DFT results

DFT-r2SCAN predicts that the N_S defect (site 8 of 9) in a sheet of W2Mo3S9Se (11.1% N) has a lattice constant a of 3.169 Å, a lattice constant b of 27.40 Å, a height between the outermost atoms of 3.716 Å, a mean distance from the doped site to its 3 nearest neighbours of 1.999 Å and a change in area per atom of -1.838 %.

DFT-PBEsol predicts that Hf2TiZrO8 (No. 82) has a formation energy of -3.49 eV/atom.

DFT-PBEsol predicts that the neutral As_Al defect (site 2 of 3) in Al6PAs5 (No. 115) (48-atom cell) has a mean outward shift of the defect site's first shell of neighbours of 0.130 Å and a largest shift of a host atom of 0.133 Å.

PET-OMAD-S (machine-learned potential) predicts that Zn3CuS4 (No. 215) has a volume of 18.6 Å³/atom.

r2SCAN+D3(BJ) gives a two-dimensional (2D) nanosheet of BiSb3Te6 (No. 6) (2 layers) an ionization potential of 4.94 eV.

DFT-r2SCAN gives the neutral V_Zn defect (9-fold site) in Zn13Al2 (No. 166) (30-atom cell) a density of states within about 0.4 eV of the Fermi level of 0.301 states/eV per atom.

SevenNet-0 (machine-learned potential) gives the Sn_Ga defect in Y3Pd4Ga4 (No. 12) (1 in 12) a substitution energy of 0.11 eV.

N12 predicts that As substituting for O (site 4 of 5) in Bi2Se3O10 (C2/c) (1 in 20) has a net spin moment of the cell of 1 μB and a largest spin moment on one atom of 0.393 μB.

DFT-r2SCAN predicts that the Li_Al defect in Co2AlSi2 (No. 164) (1 in 6) has a substitution energy of 1.10 eV.

DFT-HSE06 gives the neutral V_Al defect in CaPt3Al2 (No. 191) (36-atom cell) a density of states within about 0.4 eV of the Fermi level of 0.272 states/eV per atom.

DFT-HSE06 gives Mg substituting for Pb in LaPdPb (P31m) (1 in 9) a density of states within about 0.4 eV of the Fermi level of 0.380 states/eV per atom.

DFT-PBEsol gives the In_Ge defect in Ti4GeN3 (No. 194) (16.7% In) a density of states within about 0.4 eV of the Fermi level of 0.425 states/eV per atom.